DFT results

Q: What does r²SCAN+U give for TlNpSn2Cl8 (space group P-1)?
A: The average Bader volume of Tl is 33.5 Å³, the average Bader volume of Np is 21.5 Å³, the average Bader volume of Sn is 25.9 Å³ and the average Bader volume of Cl is 34.0 Å³.

Task: estimate the r²SCAN+U+rVV10 result for Fe2CoTlBr8 (space group P1).
Answer: average Bader volume of Tl 33.9 Å³, average Bader volume of Co 11.7 Å³, average Bader volume of Fe 13.5 Å³ and average Bader volume of Br 35.4 Å³

Task: estimate the r2SCAN meta-GGA result for Al4Ir3NiLa2 (space group P-4m2).
Answer: average Bader volume of La 20.6 Å³, average Bader volume of Ni 18.4 Å³, average Bader volume of Ir 32.4 Å³ and average Bader volume of Al 7.3 Å³

Q: What does r2SCAN meta-GGA give for ZrPd12Al3 (space group P4/mmm)?
A: The average Bader volume of Zr is 12.2 Å³, the average Bader volume of Pd is 16.9 Å³ and the average Bader volume of Al is 7.6 Å³.

Task: estimate the r²SCAN+rVV10 result for ZnMgTe2 (space group Cm).
Answer: average Bader volume of Mg 7.4 Å³, average Bader volume of Zn 17.1 Å³ and average Bader volume of Te 49.1 Å³

Q: What does r2SCAN meta-GGA give for TiCu3CsS4 (space group P2_1/m)?
A: The average Bader volume of Cs is 38.8 Å³, the average Bader volume of Cu is 13.1 Å³, the average Bader volume of Ti is 9.8 Å³ and the average Bader volume of S is 28.8 Å³.

Q: What does r2SCAN meta-GGA give for In3Ca4Ge (space group P4/mmm)?
A: The average Bader volume of Ca is 15.2 Å³, the average Bader volume of In is 39.9 Å³ and the average Bader volume of Ge is 36.2 Å³.

Q: What does r2SCAN meta-GGA give for ZnAu2Ca (space group Pnma)?
A: The average Bader volume of Ca is 13.5 Å³, the average Bader volume of Au is 26.1 Å³ and the average Bader volume of Zn is 15.2 Å³.

Q: What does r2SCAN meta-GGA give for AuNi4S8 (space group F-43m)?
A: The average Bader volume of Ni is 9.3 Å³, the average Bader volume of Au is 22.9 Å³ and the average Bader volume of S is 20.4 Å³.

Q: What does r²SCAN+rVV10 give for CsPbSeF (space group R-3m)?
A: The average Bader volume of Cs is 36.1 Å³, the average Bader volume of Pb is 28.1 Å³, the average Bader volume of Se is 38.7 Å³ and the average Bader volume of F is 17.3 Å³.

Task: estimate the r2SCAN meta-GGA result for In2CoSc (space group Cmcm).
Answer: average Bader volume of Sc 12.4 Å³, average Bader volume of Co 17.6 Å³ and average Bader volume of In 23.2 Å³

Task: estimate the r2SCAN meta-GGA result for Ag3NiLa2 (space group Pmm2).
Answer: average Bader volume of La 23.3 Å³, average Bader volume of Ni 19.9 Å³ and average Bader volume of Ag 25.0 Å³